Computed values

With band alignment in G0W0 (on r2SCAN's bands), we obtain for Sc₄O₄SeS(201) surface (space group P2/m) a G0W0 ionization potential of 6.17 eV and a depth of the G0W0 conduction band minimum below the vacuum level at the most stable surface of 2.85 eV.

Calculations on threefold vacancy beside Sc in polar HfO2 at Δμ(O) = −3 eV with our DFT code (r2SCAN, Freysoldt) yield a thermodynamic trap depth for the first electron of 1.85 eV, a relaxation energy of the first added electron of 1.00 eV and a BE of 0.860 eV.

With our DFT code and PySCF (periodic CASCI), we obtain for Rb₂SiF₆:Mn4+ (P = 8 GPa) a ²E energy of 1.791 eV, a Stokes shift ΔE_S(⁴T_2) of 0.400 eV and an emitted photon energy of 1.791 eV.

With a fit to the RPA's screening (on r2SCAN's bands), we obtain for CsLiCl2 (space group P4/nmm) an inverse screening length μ of 1.24 Å⁻¹.

Calculations on Ti₆CCl₁₂ (space group R3̄) with r2SCAN+rVV10 yield a density of 3.20 g/cc, a ΔE vs. competing phases of 7 meV atom⁻¹ and an E_coh per atom of 4.67 eV atom⁻¹.

With PBEsol energies in the five-frequency model, we obtain for Tl in Cu at 425 °C and +0.7 GPa (remark: positive pressure is hydrostatic tension) a solute diffusion activation energy of 1.75 eV.

Calculations on the (111) facet of ThIr₂B₂ (thorium iridium boride) (space group Fddd) with PBE yield an E_vac − E_F of 3.1 eV.

Calculations on GaSe:P (30% GaS, [P] = 10^16.55 cm⁻³, growth temperature 900 °C, anion share 1) with our DFT code (r2SCAN) yield a log10 of the hole concentration in cm⁻³ of 15.37, a log10 of the compensating charge concentration in cm⁻³ of 14.32, a log10 of the solid solubility limit in atoms/cm³ of 18.04 and a thermodynamic supersaturation of -0.409 eV.

Calculations on intermetallic Y₂ScPd (space group Pnma) with PBE yield a density of 5.28 g/cc, a ΔE vs. competing phases of 33 meV atom⁻¹, an E_coh per atom of 4.50 eV atom⁻¹ and a DOS at E_F of 1.13 per eV per atom.

When ThP (Fm-3m) is measured, the density is 8.81 g/cm³ (NaCl type, 298 K, P-deficient) and the cohesive energy is 6.581 eV per atom (heats of formation). With r2SCAN+rVV10, we obtain for ThP (space group Fm-3m) a density of 8.72 g/cc, a ΔE vs. competing phases of -301 meV atom⁻¹, an E_coh per atom of 6.73 eV atom⁻¹ and a DOS at E_F of 0.59 per eV per atom.

With r2SCAN, we obtain for intermetallic Gd₂Mg₂Ni₂Cd (space group Cmmm) a magnetization M of 0.0 Bohr magnetons per atom.

With r2SCAN, we obtain for Ca₅Pt₂Sb (calcium platinum antimonide) (space group I4/mcm) a formation energy per atom of -1.0 eV atom⁻¹.

Calculations on CsZnVO₄ (cesium zinc vanadium oxide) (space group Pna2₁) with HSE06 yield a computed smallest valence-to-conduction band separation at the same k-point of 5.35 eV.

Calculations on WC on a 1.4 nm/0.7 nm HfO₂/SiO₂ gate dielectric (3 N in the O plane) with our DFT code (r2SCAN) yield a threshold voltage V_th of 0.0268 V, a channel sheet carrier density of 11.4 10¹²/cm² and an effective WF of 4.23 eV.

Calculations on ThNBr (space group P4/nmm) with r2SCAN+rVV10 yield a V/N of 21 Å³ per atom.

Calculations on chalcopyrite CuGaSe2 (space group I-42d) with HSE06+D3 yield a magnetization M of 0.0 Bohr magnetons per atom.